Simulation summary

## MgB₄ (Pnma, orthorhombic)
GW (G0W0@r²SCAN) results
calculated minimum direct band gap: 1.21 eV
Z factor at the valence band edge: 0.79
Z(CBM): 0.79

## AmI3O9 (P21/c)
HSE06 results
calculated minimum direct band gap: 3.36 eV

## SrGe₂ (Pnma, orthorhombic)
HSE06 results
calculated minimum direct band gap: 1.04 eV
calculated band gap including spin-orbit coupling: 0.81 eV

## Na2Au2P2S6 (C2)
HSE06 results
calculated minimum direct band gap: 2.81 eV
calculated band gap including spin-orbit coupling: 2.57 eV
calculated direct gap Eg,dir with spin-orbit coupling included: 2.64 eV